Simulation summary

PBE0-D3(BJ) run on gaseous [LaMe3]2 finished: shortest La-C distance (centre to ligand) = 2.497 Å, longest La-C distance (centre to ligand) = 2.720 Å, intrinsic atomic orbital charge on the central La = 1.13 e, Bader charge on the central La = 1.86 e, distance between the two central atoms = 2.871 Å
PBE0-D3(BJ) run on gaseous LaCp2(OEt) finished: shortest La-C distance (centre to ligand) = 2.814 Å, longest La-C distance (centre to ligand) = 2.839 Å, La-O distance (centre to ligand) = 2.130 Å, intrinsic atomic orbital charge on the central La = 1.21 e, Bader charge on the central La = 1.99 e
PBE0-D3(BJ) run on gaseous [La(vinyl)3]2 finished: shortest La-C distance (centre to ligand) = 2.453 Å, longest La-C distance (centre to ligand) = 2.754 Å, intrinsic atomic orbital charge on the central La = 1.02 e, Bader charge on the central La = 1.90 e, distance between the two central atoms = 3.033 Å
ωB97X-D3(BJ) run on gaseous La(iPrCp)3⁻, doublet, rearranged, anion of: tris(isopropylcyclopentadienyl)lanthanum finished: shortest La-C distance = 2.826 Å
PBE0-D3(BJ) run on gaseous LaCp2(NCO) finished: shortest La-C distance (centre to ligand) = 2.791 Å, longest La-C distance (centre to ligand) = 2.799 Å, La-N distance (centre to ligand) = 2.331 Å, intrinsic atomic orbital charge on the central La = 1.25 e, Bader charge on the central La = 1.99 e
ωB97X-D3(BJ) run on gaseous LaCp⁺, doublet, cation of: (cyclopentadienyl)lanthanum finished: shortest La-C distance (center to ligand) = 2.619 Å, longest La-C distance (center to ligand) = 2.688 Å
PBE0-D3(BJ) run on gaseous LaCp2(SiH3) finished: shortest La-C distance (centre to ligand) = 2.744 Å, longest La-C distance (centre to ligand) = 2.789 Å, La-Si distance (centre to ligand) = 3.037 Å, intrinsic atomic orbital charge on the central La = 1.01 e, Bader charge on the central La = 1.76 e
ωB97X-D3(BJ) run on gaseous LaCp2⁻, singlet, anion of: bis(cyclopentadienyl)lanthanum (remark: a ground state's spin is unsure) finished: shortest La-C distance (center to ligand) = 2.764 Å, longest La-C distance (center to ligand) = 2.836 Å, Cp-La-Cp angle = 125 degrees
PBE0-D3(BJ) run on gaseous LaCp2I finished: shortest La-C distance (centre to ligand) = 2.770 Å, longest La-C distance (centre to ligand) = 2.787 Å, La-I distance (centre to ligand) = 3.041 Å, intrinsic atomic orbital charge on the central La = 1.09 e, Bader charge on the central La = 1.89 e
PBE0-D3(BJ) run on gaseous LaCp3(NCMe), NCMe: acetonitrile finished: shortest La-C distance (centre to ligand) = 2.822 Å, longest La-C distance (centre to ligand) = 2.851 Å, La-N distance (centre to ligand) = 2.675 Å, intrinsic atomic orbital charge on the central La = 1.07 e, Bader charge on the central La = 1.90 e